First-principles data

- V3Mo4 [I4/mmm], +0.75% (110) biaxial strain: DFT-PBEsol atomic volume 14.3 Å3/atom
- MgHgS2 [C2/c]: DFT-PBEsol atomic volume 21.2 Å3/atom
- Y3Au4As4 [Immm]: DFT-PBEsol atomic volume 20.7 Å3/atom
- B5PBi2Sb2 [I-4m2]: DFT-r2SCAN atomic volume 17.6 Å3/atom